Calculated properties

monoclinic HfO2 (P21/c), Tc on Hf's site, in its lowest form at each charge by HSE06 (remark: not checked against measurements) → relaxation volume ΔV_rel of the 0 charge state -1.5 Å³
alpha-gallium mononitride, copper incorporated on the gallium sublattice, lowest formation energy configuration for each q by HSE06 (remark: not checked against measurements) → relaxation volume at charge -1, Fermi level at the top of the valence band 1.6 Å³, ΔV_rel (q = -1, EF = EC) -4.5 Å³, gradient of formation energy against tensile biaxial strain, (001) plane, charge -1, p-type limit (EF at VBM) -41 meV/%, formation energy change per unit tensile strain under [100] uniaxial stress, q = -1, EF at the valence band maximum -14 meV/%
theta-aluminum(III) oxide, pair made of a vacancy on the aluminum sublattice and silicon incorporated on the aluminum sublattice, lowest formation energy configuration for each q by DD-r²SCAN (remark: not checked against measurements) → relaxation volume at charge -2, Fermi level at the top of the valence band -2.9 Å³, ΔV_rel (q = -2, EF = EC) -17.4 Å³, gradient of formation energy against tensile biaxial strain, (001) plane, charge -2, p-type limit (EF at VBM) 175 meV/%, formation energy change per unit tensile strain under [100] uniaxial stress, q = -2, EF at the valence band maximum -85 meV/%
beta-Ga2O3 (C2/m), Sn on Ga's site next to a vacancy of Ga, in the lowest form on its migration path by PBEsol (remark: depends on the cell's size; not checked against measurements) → relaxation volume at charge -2, Fermi level at the top of the valence band 8.2 Å³, ΔV_rel (q = -2, EF = EC) -6.4 Å³
diamond cubic elemental silicon (Fd-3m, No. 227), interstitial copper atom, lowest formation energy configuration for each q by r²SCAN → relaxation volume ΔV_rel of the 0 charge state 4.1 Å³, strain derivative of the formation energy in charge state 0 under tensile biaxial strain in the (001) plane -31 meV/%, strain coefficient of the formation energy for uniaxial stress along [110], tension positive, charge state q = 0 -15 meV/%
zinc-blende gallium monoarsenide (F-43m, No. 216), interstitial lithium atom, lowest formation energy configuration for each q by HSE06 → relaxation volume at charge +1, Fermi level at the top of the valence band 9.1 Å³, ΔV_rel (q = +1, EF = EC) 27.9 Å³, gradient of formation energy against tensile biaxial strain, (001) plane, charge +1, p-type limit (EF at VBM) -47 meV/%, formation energy change per unit tensile strain under [110] uniaxial stress, q = +1, EF at the valence band maximum -23 meV/%
α-quartz silicon(IV) oxide (P3221, No. 154), interstitial iron atom, lowest formation energy configuration for each q by HSE06 (remark: energies and stresses disagree on it; not checked against measurements) → relaxation volume at charge +2, Fermi level at the top of the valence band 2.7 Å³, ΔV_rel (q = +2, EF = EC) 36.3 Å³
bixbyite diindium trioxide (Ia-3, No. 206), ruthenium incorporated on the indium sublattice, lowest formation energy configuration for each q by HSE06 (remark: not checked against measurements) → relaxation volume at charge +1, Fermi level at the top of the valence band -6.0 Å³, ΔV_rel (q = +1, EF = EC) -0.1 Å³